DFT results

Ir₂Si/Si(100) Schottky junction, with F segregation; r2SCAN with HSE06 band edges (remark: this method failed its lab check); barrier height Φ_Bn 0.73 eV; barrier height Φ_Bp 0.39 eV
P42/nmc ZrO2(100) on F-43m ZnTe(110); r2SCAN+rVV10 with HSE06 band edges; valence band offset (film relative to the substrate) -3.52 eV; conduction band offset (film relative to the substrate) 0.14 eV
Im-3m K(110) on Ccce AuSn4(001); r2SCAN+rVV10; ideal work of separation 0.98 J m⁻²; d_min (film–substrate) 3.34 Å; work function difference (film minus the substrate) -1.83 eV
ScP/3C-SiC(110) Schottky junction; r2SCAN with HSE06 band edges (remark: this method failed its lab check); barrier height Φ_Bn 0.46 eV; barrier height Φ_Bp 1.76 eV
Ag(111) (Fm3̄m) covered by LaPt₂(111) (Fd3̄m); r2SCAN+rVV10; ideal work of separation 2.21 J m⁻²; d_min (film–substrate) 2.80 Å; work function difference (film minus the substrate) -1.11 eV
Fe(110) (Im3̄m) covered by HfO₂(110) (Pca2₁); r2SCAN+rVV10 (remark: this method missed its lab check); out-of-plane static dielectric constant of the film 20.9
Mn₃Ti/amorphous HfO₂ gate stack; r2SCAN meta-GGA (remark: a learned potential made the glass; this method failed a lab check: effective work function on HfO₂); Φ_m,eff 3.783 eV
WSi₃/amorphous HfO₂ gate stack; r2SCAN with HSE06 band edges (remark: a learned potential made the glass; doubtful); barrier height Φ_Bp 3.983 eV
film of Cu(001) on LaB₆(111); r2SCAN+rVV10; ideal work of separation 2.29 J m⁻²; metal–substrate work of adhesion W_a (not exceeding 2σ_metal) 2.29 J m⁻²; wetting angle 82 degrees; interfacial spacing d 1.62 Å
VNi₃/Ge(100) Schottky junction; r2SCAN with HSE06 band edges (remark: this method failed its lab check); barrier height Φ_Bn 0.56 eV; barrier height Φ_Bp 0.09 eV
Cu₂ZnSiS₄(110) (Pmn2₁) covered by W(100) (Im3̄m); r2SCAN+rVV10; d_min (film–substrate) 2.41 Å; dipole-induced potential shift at the interface 0.09 eV
PbHf₀.₇₅Zr₀.₂₅O₃/LaLu₀.₇₅Sc₀.₂₅O₃ heterojunction on BaSnO₃(001); a dielectric-dependent hybrid with spin–orbit coupling (remark: this method failed a lab check: barrier for electrons); conduction band offset (second layer relative to the first layer) 2.559 eV